Calculated properties

Calculations on tetragonal ordered Sc0.5In0.5N (P-4m2) ([001] axis strained uniaxially by +0.75%) with rSCAN yield an energy relative to the unstrained cell of 0.057 meV/atom and a uniaxial stress, positive in tension of 0.621 GPa.

With PET-OMAD-S (machine-learned potential), we obtain for trigonal strontium ruthenium oxide SrRu2O6 (P-31m) (+2.25% [1-100]/[0001] shear strain) an energy relative to the unstrained cell of 0.833 meV/atom and a shear stress of 0.893 GPa.

With N12, we obtain for trigonal hafnium tin oxide HfSn2O6 (P-31m) ([0001] axis strained uniaxially by +1.2%) an energy relative to the unstrained cell of 0.757 meV/atom and a uniaxial stress, positive in tension of 1.933 GPa.

With DFT (r2SCAN), we obtain for monoclinic HfTaPt10 intermetallic (C2/m) (biaxially strained by -3% in the (001) plane) (remark: doubtful) an energy relative to the unstrained cell of 28.68 meV/atom.

With DFT-LDA, we obtain for rhombohedral GeSb2Te4 (R3m) (biaxially strained by +2% in the (0001) plane) an energy relative to the unstrained cell of 5.908 meV/atom and a mean in-plane stress, positive in tension of 1.531 GPa.

With MACE-MPA-0 (machine-learned potential), we obtain for orthorhombic scandium zinc rhodium oxide ScZnRhO4 (Imma) (biaxially strained by +1.5% in the (100) plane, cell otherwise fixed) an energy relative to the unstrained cell of 5.410 meV/atom and a mean in-plane stress, positive in tension of 4.742 GPa.

With r2SCAN+D3(BJ)-ATM, we obtain for orthorhombic CsRbLi2Zn2O4 (C222) ([001] axis strained uniaxially by +1%) an energy relative to the unstrained cell of 0.532 meV/atom and a uniaxial stress, positive in tension of 1.184 GPa.

With DFT-LDA, we obtain for GeBiTe2Se (C2) (-0.5% biaxial strain in the (001) plane) an energy relative to the unstrained cell of 0.351 meV/atom and a mean in-plane stress, positive in tension of -0.354 GPa.

Calculations on hexagonal cesium potassium palladium germanide CsKPdGe2 (P-6m2) (biaxially strained by +2% in the (10-10) plane) with DFT (PBEsol) yield an energy relative to the unstrained cell of 8.072 meV/atom and a mean in-plane stress, positive in tension of 1.508 GPa.

Calculations on CsYSnCl6 (P312) (-1.5% biaxial strain in the (0001) plane) with DFT (PBEsol) yield an energy relative to the unstrained cell of 1.384 meV/atom and a mean in-plane stress, positive in tension of -0.397 GPa.

Calculations on rock-salt CdS (Fm-3m) ([001] axis strained uniaxially by +1.5%) with DFT (PBEsol) yield an energy relative to the unstrained cell of 1.490 meV/atom and a uniaxial stress, positive in tension of 1.574 GPa.

Calculations on monoclinic Ag2Ga2SeSTe2 (C2) (biaxially strained by +0.5% in the (001) plane) with DFT-LDA yield an energy relative to the unstrained cell of 0.308 meV/atom and a mean in-plane stress, positive in tension of 0.389 GPa.